Computed values

Crystal  Case  Method  Remark  Local density of states at the Fermi energy in cation plane 7 [per eV per cation]  Local density of states at the Fermi energy in cation plane 8 [per eV per cation]
Pt(111)/w-Al₀.₆₇Sc₀.₃₃N(0001)/Pt(111) capacitor in short circuit  8 cation planes thick, ordered alloy with zigzag chains of the rarer cation, fcc Pt strained to fit the film, abrupt single-domain model, polarized from bottom to top, with one N moved from the film's outermost layer into the electrode at the top interface, one per 55 Å², neutral cell, planes counted from the interface that the polarization points away from  r2SCAN+rVV10  not checked against measurements  0.0060  0.037
shorted FeCAP made of (001)-oriented Pca21 ZrO₂ and W(110) electrodes  8 cation planes thick, bcc W strained to fit the film, abrupt single-domain model, polarization counted from cubic fluorite, with 1/2 O removed for each outermost cation at its top interface, polarized away from the top interface, planes counted from the interface that the polarization points away from  r2SCAN+rVV10  not checked against measurements  0.0070  0.18